First-principles data

formula  space group  system  functional  remark  result
monoclinic ordered Si0.5Sn0.5  Cm, #8  +1.5% axial strain along [010] at fixed cross-section  r2SCAN meta-GGA  -  N(E) within ~0.2 eV of EF 0.031 states/eV per atom; elastic strain energy 2.227 meV atom⁻¹; σ_uniaxial (tensile > 0) 1.764 GPa
rhombohedral PbZnS2  R-3m, #166  -  DFT (PBE)  doubtful: the gap is so narrow that the bands may be inverted  harmonic average of the effective mass of holes over crystal directions 0.298 m0